Calculated properties

compound; space group; method; energy of formation [eV per atom]
NaV3Se6; Cm; r2SCAN; -0.97
trigonal Mn₂TcF₆; P3̄1m; r²SCAN+U; -2.46
SmMg2Cu2Sb3; P3m1; r2SCAN; -0.60
tetragonal LuTiGe; P4/nmm; r2SCAN; -0.78
triclinic Cu₄Co₅O₉; P1; r²SCAN+U; -1.00
monoclinic Li₂GaMoO₄; P2/c; r²SCAN+U; -2.15
La3TiBi5; P63/mcm; r²SCAN+rVV10; -0.97
tetragonal Mn₂BeAs₂; P4₂/nmc; r2SCAN; -0.28